Calculations on interstitial O in amorphous InGaZnO4 (cooled at 270 K/ps) (at a site where it rests at charge 0 as a peroxide ion, with O bonded to Zn at 2.00 Å, In at 2.09 Å, and O bonded to In at 2.12 Å, Zn at 2.27 Å, Zn at 2.32 Å) with DD-PBE0 (remark: a learned potential made the glass; not checked against measurements, and a related check on crystals missed; a single hole may be bound too weakly; one site in one model; includes a lasting rearrangement of the glass) yield an effective two-electron correlation energy (U_eff) of 0.42 eV.